First-principles data

With DFT (PBE), we obtain for trigonal AlB2N3 [P3m1] (remark: doubtful) a DOS near EF (about ±0.4 eV) of 0.178 states/eV per atom.
With DFT (PBE), we obtain for orthorhombic perovskite monostrontium ruthenate ([001] axis strained uniaxially by -2%) a DOS near EF (about ±0.4 eV) of 0.831 states/eV per atom.
With DFT (PBEsol), we obtain for Pt5AgCu3Al3 [P2/m] (-3% biaxial strain in the (100) plane, other dimensions held) a DOS near EF (about ±0.4 eV) of 0.206 states/eV per atom, an energy relative to the unstrained structure of 39.89 meV/atom and a mean in-plane stress (negative in compression) of -16.48 GPa.
With rev-vdW-DF2, we obtain for Ti2WMoS8 [P3m1] a DOS near EF (about ±0.4 eV) of 0.198 states/eV per atom.
With PBE+D3(BJ), we obtain for trigonal Nb3VS4Se4 [P-3m1] ((0001)-plane biaxial strain: +2%, cell clamped out of plane) a DOS near EF (about ±0.4 eV) of 0.586 states/eV per atom, a spin polarization near the Fermi level of 8.37 %, an energy relative to the unstrained structure of 7.295 meV/atom and a mean in-plane stress (negative in compression) of 3.132 GPa.
Calculations on SiSn [C222] with DFT (PBE) yield a DOS near EF (about ±0.4 eV) of 0.446 states/eV per atom.
Calculations on hexagonal Mn2Ta [P63/mmc] ((10-10)-plane biaxial strain: -3%, cell clamped out of plane) with DFT (PBEsol) yield a DOS near EF (about ±0.4 eV) of 1.333 states/eV per atom, an energy relative to the unstrained structure of 48.16 meV/atom and a mean in-plane stress (negative in compression) of -21.84 GPa.
Calculations on Hf3VSi8 [C222] with DFT (PBE) yield a DOS near EF (about ±0.4 eV) of 0.292 states/eV per atom.
With rVV10, we obtain for trigonal MoTaS4 [P-3m1] ((10-10) biaxial strain, ε = +1.6%) a DOS near EF (about ±0.4 eV) of 0.319 states/eV per atom.
Calculations on orthorhombic Hf2Sc3N3O4 [Immm] (at the lattice parameters of Sc3Ti2N3O4) with DFT (PBEsol) yield a DOS near EF (about ±0.4 eV) of 0.114 states/eV per atom.
With DFT (PBE), we obtain for Hf3Ni4 [R-3] (on the lattice of Ti3Ni4) a DOS near EF (about ±0.4 eV) of 0.595 states/eV per atom.
Calculations on spinel mercury thiochromite ([001] axis strained uniaxially by -3%) with DFT-LDA yield a DOS near EF (about ±0.4 eV) of 0.114 states/eV per atom, a spin polarization near the Fermi level of 30.85 % and a highest spin moment of any atom of 2.966 μ_B. Experiment gives unstrained HgCr2S4 (Fd-3m) an ordered moment of 2.71 μB (for Cr, 4.2 K).
Calculations on MoSn3S8 [R-3m] (-2.4% biaxial strain in the (11-20) plane) with DFT (PBE) yield a DOS near EF (about ±0.4 eV) of 0.360 states/eV per atom, a spin polarization near the Fermi level of 42.61 %, a highest spin moment of any atom of 1.250 μ_B, an energy relative to the unstrained structure of 7.668 meV/atom and a mean in-plane stress (negative in compression) of -1.977 GPa.
With DFT (PBEsol), we obtain for orthorhombic ordered Zr0.25Ti0.75Si [Cmc21] a DOS near EF (about ±0.4 eV) of 0.388 states/eV per atom.
With r2SCAN meta-GGA, we obtain for MoReS3Se [Pm] (+2% biaxial strain in the (001) plane) a DOS near EF (about ±0.4 eV) of 0.421 states/eV per atom.
With DFT (PBEsol), we obtain for monoclinic Co4V3TiSi4 [Pm] ([100] axis strained uniaxially by -0.8%) a DOS near EF (about ±0.4 eV) of 0.766 states/eV per atom, an energy relative to the unstrained structure of 0.655 meV/atom and a uniaxial normal stress (compression negative) of -2.062 GPa.
With WC, we obtain for hexagonal Ni7Si4 [P-6m2] a DOS near EF (about ±0.4 eV) of 0.479 states/eV per atom.
Calculations on hexagonal CrLaGe3 [P63/mmc] (nonmagnetic calculation) with DFT (PBE) yield a DOS near EF (about ±0.4 eV) of 0.654 states/eV per atom and a total energy with respect to the ferromagnetically initialized calculation of 181.6 meV per Cr atom.
Calculations on tetragonal V3Sr4O10 [I4/mmm] with DFT-LDA yield a DOS near EF (about ±0.4 eV) of 0.333 states/eV per atom, a spin polarization near the Fermi level of 15.53 % and a highest spin moment of any atom of 0.271 μ_B.
With DFT (PBE), we obtain for MnFeGe2 [P6/mmm] a DOS near EF (about ±0.4 eV) of 0.827 states/eV per atom, a spin polarization near the Fermi level of -15.84 % and a highest spin moment of any atom of 1.660 μ_B.
With optB88-vdW, we obtain for hexagonal tungsten(VI) sulfide [P6/mmm] a DOS near EF (about ±0.4 eV) of 0.567 states/eV per atom.
Calculations on hexagonal NiMg2 [P6222] with DFT (PBE) yield a DOS near EF (about ±0.4 eV) of 0.508 states/eV per atom.
Calculations on Hf4Zr3C3N4 [I4mm] (+2% uniaxial strain along [100]) with DFT (PBE) yield a DOS near EF (about ±0.4 eV) of 0.243 states/eV per atom, an energy relative to the unstrained structure of 6.004 meV/atom and a uniaxial normal stress (compression negative) of 8.010 GPa.
Calculations on trigonal ordered PtS1.4Se0.6 [P3m1] (P3m1 ordering, 20% unlike pairs) with DFT-LDA yield a DOS near EF (about ±0.4 eV) of 0.190 states/eV per atom.
With DFT (PBE), we obtain for hexagonal PbInMg10 [P-62m] a DOS near EF (about ±0.4 eV) of 0.430 states/eV per atom.
With optB88-vdW, we obtain for rhombohedral Au4BeO6 [R-3m] (at the lattice parameters of BeCu4O6) (remark: doubtful) a DOS near EF (about ±0.4 eV) of 0.410 states/eV per atom.
With DFT (PBE), we obtain for monoclinic Al4Ga4N7As [Pm] (at 4.5 GPa) a DOS near EF (about ±0.4 eV) of 0.054 states/eV per atom.
Calculations on trigonal ordered Sn0.75Si0.75Ge0.5C [P3m1] with r2SCAN meta-GGA yield a DOS near EF (about ±0.4 eV) of 0.132 states/eV per atom.
Calculations on spinel V3O4 with optB86b-vdW (remark: not the ground state) yield a DOS near EF (about ±0.4 eV) of 0.804 states/eV per atom, a spin polarization near the Fermi level of 25.33 % and a highest spin moment of any atom of 1.688 μ_B.
Calculations on monoclinic CrMo6WN8 [Pm] ((001) biaxial strain, ε = -1%) with DFT-LDA yield a DOS near EF (about ±0.4 eV) of 0.447 states/eV per atom, an energy relative to the unstrained structure of 4.879 meV/atom and a mean in-plane stress (negative in compression) of -8.097 GPa.
With r2SCAN+rVV10, we obtain for hexagonal Fe5Si3 [P63/mcm] a DOS near EF (about ±0.4 eV) of 0.669 states/eV per atom, a spin polarization near the Fermi level of -59.53 % and a highest spin moment of any atom of 2.272 μ_B. In experiments on it, the ordered moment is 1.05 μB (Mn5Si3 type, for Fe, one of two inequivalent Fe sites).
With r2SCAN meta-GGA, we obtain for TaSi2C3 [P3m1] a DOS near EF (about ±0.4 eV) of 0.190 states/eV per atom.